Computed values

| crystal | space group | system | functional | remark | result | measured |
|---|---|---|---|---|---|---|
| Al(CH3)2Cp adsorbed on Al/Co-terminated CoAl(110) | - | - | detailed balance with unit sticking on rev-vdW-DF2 | this method missed its lab check on binding energies; some starts fell apart, so it may be short-lived | log10 of the rate constant for desorption in s⁻¹ at 200 °C -0.1; log10 of the rate constant for desorption in s⁻¹ at 300 °C 3.5; log10 of the rate constant for desorption in s⁻¹ at 400 °C 6.0 | - |
| gas-phase EI fragmentation CoClBr + e⁻ → [CoCl]⁺ + Br + 2e⁻ | - | - | r2SCAN-D4//ωB97X-D3(BJ) | not checked against measurements | thermochemical threshold Eth(0 K) 12.49 eV | - |
| gas-phase reaction ZnHI → Zn + HI | - | - | CCSD(T)//PBE0-D3(BJ) | not checked against measurements | ΔH_rxn at 298 K 133.0 kJ mol⁻¹ | - |
| anosovite-type tantalum(V) nitride | - | interstitial Cl atom (Cl(i)) | r²SCAN | - | d_min(Cl–Ta), q = -1 2.49 Å | - |
| the gas-phase dissociation W(CO)4(NCMe)⁻ → W(CO)3(NCMe)⁻ + CO | - | NCMe: acetonitrile | ωB97M-V//ωB97X-D3(BJ) | not checked against measurements | dissociation energy at 0 K 1.33 eV | - |
| Si(100)-(2×1), with one H on each dimer atom | - | etch step (*Ge)2(*GeH)SiH + HCl(g) → (*Ge)2SiHCl + *GeH2 (HCl breaking the Si-Ge dimer bond; Ge in place of three of the site's Si neighbours), 1.18 nm² cell | ωB97M-V//r2SCAN+rVV10 | r2SCAN+rVV10 missed its lab check on barriers | ΔE‡ relative to the adsorbed state 1.54 eV; transition-state energy vs. reactants at infinite separation 1.39 eV; reverse activation energy 2.28 eV; overall barrier height, max(Ej − Ei) for state j after state i 1.54 eV | - |
| bare Mo(110) | - | O atom (bonded to C; one of 3 alike) of intact adsorbed Mo(CO)6, coverage 0.89 per nm² | r2SCAN on r2SCAN+rVV10 geometries | partly dissociated, with a bond stretched by over 18%; a charge-transfer final state, so the main line may lie higher | O Bader charge (core-hole state, incl. hole charge) -0.72 e; Bader electron gain ΔN of the adsorbate in response to core ionization (overestimates the transferred charge) 0.86 | - |
| amorphous Ga2O3 | - | Ga atom (neighbours O at 1.85, 1.86 and 1.87 Å; H at 1.93 Å; nearest metal Ga at 2.71 Å; 1.65 Å from the defect) at an O vacancy holding one H (charge 0; as H on metal; the missing O was bonded to 3 Ga; nearest metals Ga at 1.6 Å, Ga at 1.8 Å, Ga at 2.0 Å, Ga at 3.2 Å and Ga at 3.4 Å) | HSE06 on r2SCAN geometries | a learned potential made the glass; this form is never the stable one in HSE06 | atomic s spin population ρs in the PAW sphere 0.063 electrons; p-electron spin moment of the atom within its PAW sphere 0.064 electrons; d component of the site-projected spin magnetisation (PAW sphere) 0.011 electrons | - |
| gas-phase reaction between TaF5 and CH3 yielding TaF4 and CH3F by abstraction | - | - | CCSD(T)//ωB97X-D3(BJ) | the same calculation in ωB97M-V missed its lab check on transition metals' reaction enthalpies; strong spin-orbit coupling is left out | ΔrH(298 K) 124.9 kJ mol⁻¹ | - |
| gas-phase dissociation BMe2(OMe) → BMe(OMe) + CH3 | - | - | ωB97M-V//ωB97X-D3(BJ) | not checked against measurements | D_0 4.44 eV | - |
| C on O's site in a stack of amorphous HfO2 between Pt(111) electrodes | - | 1.2 Å from the electrode's outer plane at interface 1, at a site bonded to 2 Hf + 1 Pt, 9.9×10¹³ per cm² | HSE | one site in one model; the defect moves or rebonds away from this site; includes another atom's leaving its site; run without spin | ΔN_Bader of the electrode due to the defect (positive for electrons gained) 1.42; Q_Bader(C) 0.65 e | - |
| CHCHCHCHCHO + O → CCHCHCHCHO + OH reaction with all species adsorbed on Ni(111) | - | - | RPBE//rev-vdW-DF2 | not checked against measurements | ΔE_rxn (species adsorbed separately) 0.20 eV | - |
| HfO2(-111) (monoclinic, hydroxylated, 2.3 terminal OH nm⁻² + 2.3 bridging OH nm⁻²) | - | Cl atom (bonded to Ta; Cl-Ta 2.32 Å; one of 2 alike) of intact adsorbed TaCl5, surface concentration Γ = 0.76 nm⁻² | HSE06 ΔSCF on r2SCAN+rVV10 geometries | not checked against measurements; a bond of the surface opens | ΔBE(Cl 2p3/2) vs. Cl bonded to Ta at 2.32 Å in TaCl5(g) -1.46 eV | - |
| the gas-phase reaction MoOF4 + cyclo[NHSiH2NHSiH2] → MoO(cyclo[NSiH2NHSiH2])F3 + HF | - | second reactant: a molecular model of a silazane ring of two Si; surface modeled: silicon nitride | transition-state theory with Eckart tunneling on ωB97M-V//ωB97X-D3(BJ) (ωB97X-V for some structures) | not checked against measurements; a structure keeps a stray imaginary mode | log10 rate constant (cm3 molecule-1 s-1, 100 °C, high-P limit) -17.6; log10 rate constant (cm3 molecule-1 s-1, 200 °C, high-P limit) -17.0; log10 rate constant (cm3 molecule-1 s-1, 300 °C, high-P limit) -16.6; log10 rate constant (cm3 molecule-1 s-1, 400 °C, high-P limit) -16.3 | - |
| ligand-exchange pathway from SiHCl3 + AlH(CH3)2 to SiH2Cl2 + Al(CH3)2Cl in the gas phase | - | - | transition-state theory with Eckart tunneling on ωB97M-V//ωB97X-D3(BJ) | not checked against measurements; overstated, as the saddle lies below the reactants | log10 of the reaction efficiency k/k_coll at 100 °C in the high-pressure limit -6.0; log10 of the reaction efficiency k/k_coll at 200 °C in the high-pressure limit -6.0; log10 of the reaction efficiency k/k_coll at 300 °C in the high-pressure limit -5.9; log10 of the reaction efficiency k/k_coll at 400 °C in the high-pressure limit -5.8 | - |
| titanium mononitride | Fm-3m, cubic | (332) facet, unreconstructed vicinal with (111) terraces ending in N, next-to-lowest-energy edge termination in PBEsol with chemical potentials halfway between their limits, least coordinated site 2-coordinate N, 0.33 extra N per repeat compared with bulk and terraces | r2SCAN+rVV10 on rescaled PBEsol geometries | not checked against measurements | vacuum work function 7.32 eV | TiN (Fm-3m): work function 4.5 eV |
| atomic boron occupying a subsurface interstice of cobalt/silicon-terminated CoSi(100) | - | 1.3 B/nm², most stable site at depth ≤ 2.15 Å | r2SCAN+rVV10 on rescaled rev-vdW-DF2 geometries | the same calculation in rev-vdW-DF2 missed its lab check on pure metals; the slab may have a lower magnetic state; a host atom moved far off its site; metastable, as a structure with a displaced host atom lies lower; reference state: run without spin, though it may be magnetic | E − E(B on surface) 0.54 eV | - |
| isolated neutral Zn–Zr atom pair | - | head-on impact, CM-frame energies, lowest electronic state obtained | scalar-relativistic MP2 | not checked against measurements | r_min at 30 eV 1.342 Å; r_min at 100 eV 1.056 Å; r_min at 300 eV 0.819 Å; r_min at 1000 eV 0.608 Å; r_min at 3000 eV 0.4273 Å | - |
| F⁺ fragment ion production via e⁻ + CFClBr → CClBr + F⁺ + 2e⁻ in the gas phase | - | - | r2SCAN-D4//ωB97X-D3(BJ) | not checked against measurements | thermochemical threshold Eth(0 K) 21.93 eV | - |
| diamond-cubic germanium | - | O–vacancy defect pair (O(i)–Vac(Ge)), at the measured lattice, charge -1, spin 1/2, about Cs symmetry, nucleus: Ge with 4 Ge at 2.45 to 2.49 Å, 4.3 Å from the atom with the most spin | PBEsol on HSE06 geometries | probably depends on the cell's size; sensitive to the k-mesh | net unpaired spin inside the atomic Voronoi polyhedron 0.030 electrons | - |
| H2S on the fluorinated rutile TiO2(110) surface carrying 5.2 terminal and 5.2 bridging F atoms per nm² | - | non-dissociative adsorption, θ = 0.87 nm⁻² | r2SCAN+rVV10 | the gap nearly closes, so it's sensitive to the cell and method; the surface is metastable, as it has a lower form | adsorbate net charge from Bader analysis 0.08 e; VL shift upon adsorption -0.06 eV | - |
| amorphous WO3 with 4.1 OH/nm² (model of the native oxide on W) | - | reaction Ru(PhEt)(Et-chd) → C16H21Ru* + H* (by C-H scission; Ru(PhEt)(Et-chd) = (1-ethyl-1,4-cyclohexadiene)(ethylbenzene)ruthenium), supercell area of 1.46 nm² | optB88-vdW//r2SCAN+rVV10 | r2SCAN+rVV10 missed its lab check on barriers; a lower path may exist; an electron probably moves on adsorption; crowded by its periodic images; may be too low, as electrons probably enter the slab's coarsely sampled conduction band; one patch of a glass that a learned potential made; the adsorbed molecule is an ion; the path was followed in a higher electronic state | ΔE‡ (from the adsorbed state) 1.48 eV | - |
| amorphous In-Zn oxide (In:Zn = 1:3) | - | Zn atom (bonded to 4 O at 1.97 to 2.10 Å), defect-free, quenched sample 3 | r2SCAN with semicore states | such values missed their lab check; a learned potential made the glass | electric quadrupole interaction constant C_Q(⁶⁷Zn) 16.4 MHz | - |
| MgAl2O4 spinel | Fd-3m | As on O's site | HSE | - | d_min(As–Al), q = 0 2.34 Å; As off-site displacement, q = 0 0.54 Å; d_min(As–Al), q = -1 2.28 Å; As off-site displacement, q = -1 0.46 Å | - |